{"compound": "Mg3Hf2", "space_group": "#166", "method": "DFT-r2SCAN", "states at the Fermi level [per eV per atom]": 0.40}
{"compound": "Ba2PrInSe5", "space_group": "#36", "method": "DFT-HSE06", "remark": "4f levels left out", "computed band gap [eV]": 1.90}
{"compound": "La3NiGe3", "space_group": "#12", "method": "DFT-r2SCAN", "elastic constant (C11) [GPa]": 102, "elastic constant (C12) [GPa]": 52.8, "elastic constant (C13) [GPa]": 33.8, "elastic constant (C22) [GPa]": 119, "elastic constant (C23) [GPa]": 46.6, "elastic constant (C33) [GPa]": 133}
{"compound": "ZnAl3", "space_group": "#166", "method": "DFT-r2SCAN", "states at the Fermi level per eV per atom of its element (Zn 3d)": 0.012, "states at the Fermi level per eV per atom of its element (Al 3p)": 0.26}
{"compound": "C10H9NO3", "space_group": "#2", "method": "r2SCAN+rVV10", "mean electron mass [m_e]": 3.20}
{"compound": "RbK3Cd2Sn2", "space_group": "Pm", "method": "r2SCAN+SOC", "valence spin splitting [meV]": 0.00, "conduction spin splitting [meV]": 8, "conduction spin splitting coefficient α [eV Å]": 0.09}
{"compound": "K5TcO4F2", "space_group": "Amm2", "method": "DFT-r2SCAN", "distance to the next valence band of its spin [eV]": 0.11}
{"compound": "Ba3LuRu2O9", "space_group": "#194", "method": "r2SCAN shifted to the HSE06 gap", "computed onset above band gap [eV]": 0.10, "onset of direct absorption at 10 per μm [eV]": 1.86, "direct absorption at 589 nm [per μm]": 3.0, "efficiency of an ideal solar cell 0.5 μm thick by direct absorption [%]": 26.8}
{"compound": "HTeO3", "space_group": "#33", "method": "r2SCAN+rVV10", "bulk over shear modulus": 1.40, "longitudinal sound speed [km/s]": 4.33, "transverse sound speed [km/s]": 2.62, "mean sound speed [km/s]": 2.89, "Debye temperature [K]": 383, "minimum lattice thermal conductivity [W/(m K)]": 1.1}
{"compound": "NiCrO3", "space_group": "#2", "method": "r2SCAN+U shifted to the HSE06 gap", "refractive index at long wavelengths": 2.62, "electronic permittivity": 6.84, "refractive index at 589 nm": 3.63, "birefringence at long wavelengths": 0.493, "birefringence at 589 nm": 1.994, "onset of direct absorption at 1 per μm [eV]": 2.08}
{"compound": "LuCuSi", "space_group": "#194", "method": "DFT-r2SCAN", "nearest neighbours (Cu–Si) [Å]": 2.35, "nearest neighbours (Lu–Cu) [Å]": 2.97}
{"compound": "CaNi2Pt", "space_group": "R-3m", "method": "DFT-r2SCAN", "nearest neighbours (Ni–Pt) [Å]": 2.52, "nearest neighbours (Ca–Ni) [Å]": 2.92, "nearest neighbours (Ca–Pt) [Å]": 2.92}
{"compound": "CePaS4", "space_group": "#141", "method": "DFT-r2SCAN", "electron density of states mass [m_e]": 6.8, "effective density of conduction states at 300 K [per cm³]": 4.4e+20, "distance to the next conduction band of its spin [eV]": 0.00, "hole mass [m_e]": 17, "hole density of states mass [m_e]": 11, "effective density of valence states at 300 K [per cm³]": 8.7e+20}
{"compound": "Ca10Bi4O3", "space_group": "I4/mmm", "method": "r2SCAN+rVV10", "mean Bader charge (Ca) [e]": 1.34, "mean Bader charge (Bi) [e]": -2.19, "mean Bader charge (O) [e]": -1.56}
{"compound": "UH2Te", "space_group": "#59", "method": "DFT-r2SCAN", "net moment [μB/atom]": 0.00}
{"compound": "Pd3IrTe8", "space_group": "#12", "method": "r2SCAN+rVV10", "resistivity times mean free path along worst axis [×10⁻¹⁶ Ω m²]": 36.3}